Simulation summary

the Al(110) surface carrying 13.3 adsorbed bromine atoms per nm², with no termination before adsorption (0.90 nm² slab cell) was studied in r²SCAN+rVV10 (remark: a rebuilt layer, which a real surface needn't reach; from a provisional projection), where its initial-state average ICOHP of the back bonds to Al left unbroken, for surface Al that gains 1 added Br neighbours equals -2.15 eV and its final-state average ICOHP of the unbroken back bonds to Al of surface Al atoms having 1 added Br neighbours equals -2.32 eV.